Simulation summary

When orthorhombic NiB (nickel boride) (space group #63) (shear strain of +4.5% between the [010] and [100] directions) is calculated with BEEF-vdW, the density of states within about 0.2 eV of the Fermi level is 0.311 states/eV per atom, the mean Fermi velocity is 4.377 10⁵ m/s, the energy relative to the unstrained cell is 6.523 meV/atom and the shear stress is 5.700 GPa.

When rhombohedral PtNiGe$_2$Si$_2$ (space group #166) is calculated with r²SCAN, the density of states within about 0.2 eV of the Fermi level is 0.312 states/eV per atom.

When Ta4CoSi (space group I422) (+1.6% uniaxial strain along [110], other dimensions held) is calculated with HSE03+SOC, the density of states within about 0.2 eV of the Fermi level is 0.744 states/eV per atom, the energy relative to the unstrained cell is 4.909 meV/atom and the uniaxial stress, positive in tension is 6.149 GPa.

We ran HSE06 on hexagonal Ti-Rh-Pt-Ga compound Ti$_2$RhPtGa$_2$ (space group #187) (under biaxial strain of +2.4% in the (0001) plane) and found that its density of states within about 0.2 eV of the Fermi level is 0.306 states/eV per atom, its energy relative to the unstrained cell is 18.91 meV/atom and its mean in-plane stress, positive in tension is 8.572 GPa.

When orthorhombic Hf-Rh-Ni-Cu compound HfRhNiCu (space group #47) (under biaxial strain of -1.6% in the (001) plane) is calculated with r²SCAN+rVV10, the density of states within about 0.2 eV of the Fermi level is 0.227 states/eV per atom, the mean Fermi velocity is 3.334 10⁵ m/s, the energy relative to the unstrained cell is 7.267 meV/atom and the mean in-plane stress, positive in tension is -5.515 GPa.

When tetragonal Y$_2$OsAgC (yttrium osmium silver carbide) (space group #123) is calculated with MS-PBEl, the density of states within about 0.2 eV of the Fermi level is 0.424 states/eV per atom.

We ran PBEsol+SOC on rhombohedral AlB$_3$As$_4$ (space group #160) (P = 10 GPa) and found that its density of states within about 0.2 eV of the Fermi level is 0.093 states/eV per atom.

We ran optPBE-vdW on A15 V3Pd (space group Pm-3n) and found that its density of states within about 0.2 eV of the Fermi level is 1.666 states/eV per atom.

When La2MnCoSi6 (space group Amm2) (-2.25% biaxial strain in the (001) plane) is calculated with r²SCAN, the density of states within about 0.2 eV of the Fermi level is 0.409 states/eV per atom, the energy relative to the unstrained cell is 12.11 meV/atom and the mean in-plane stress, positive in tension is -5.162 GPa.

When cubic Zr-Nb-Cr compound ZrNbCr$_4$ (space group #216) is calculated with MS-B86bl, the density of states within about 0.2 eV of the Fermi level is 0.613 states/eV per atom.

We ran HSE06 on B1 TiC (+1.5% [110] uniaxial strain) and found that its density of states within about 0.2 eV of the Fermi level is 0.099 states/eV per atom, its energy relative to the unstrained cell is 3.199 meV/atom and its uniaxial stress, positive in tension is 7.107 GPa.

When inverse Heusler Fe$_2$NiGa (at the lattice parameters of Fe$_2$NiSi) is calculated with r²SCAN+rVV10, the density of states within about 0.2 eV of the Fermi level is 0.372 states/eV per atom, the mean Fermi velocity is 5.181 10⁵ m/s, the spin polarisation near the Fermi level is -0.91 % and the largest spin moment on one atom is 2.825 μB.